DFT results

PBEsol gives a 2D sheet of LiH₂N an ionisation energy of 4.4 eV.
HSE06 gives the (010) surface of Sn3GeSi2 (Cm) (6.4 Å film, hydrogen-capped) an ionisation energy of 5.0 eV.
r2SCAN+rVV10 predicts that the (1 1 0) facet of tetragonal B₂CS (No. 122) (10.2 Å thick) has an ionisation energy of 5.4 eV.
PBEsol gives the (0 1 0) facet of monoclinic In₂Ga₃N₃As₂ (No. 8) (3.6 Å thick) an ionisation energy of 5.3 eV.
HSE06 predicts that the (0 1 0) facet of monoclinic Mg₂CdSe₃ (No. 9) (19.0 Å thick) has an ionisation energy of 6.7 eV.
BEEF-vdW predicts that the (112̄0) facet of rhombohedral InAlTe₂ (No. 160) (6.1 Å thick) has an ionisation energy of 4.8 eV.
MS-PBEl gives the (1 1 0) facet of tetragonal RbClF (No. 139) (8.4 Å thick) an ionisation energy of 6.2 eV.
HSE06 gives the (0 1 0) facet of orthorhombic LaCuO₃ (No. 40) (6.3 Å thick) an ionisation energy of 5.7 eV.
LDA predicts that Hf at the Y position in a sheet of YI₃ (on 1 of 8 sublattice sites) has an ionisation energy of 4.1 eV.
LDA gives the (1 0 0) facet of tetragonal LiCdPSe₄ (No. 82) (6.2 Å thick) an ionisation energy of 6.0 eV.
r2SCAN predicts that the (1 1 0) facet of tetragonal HfWO₄ (No. 109) (9.6 Å thick) has an ionisation energy of 4.4 eV.
LDA gives the (010) surface of RbI3 (Pnma) (13.1 Å film) an ionisation energy of 6.1 eV.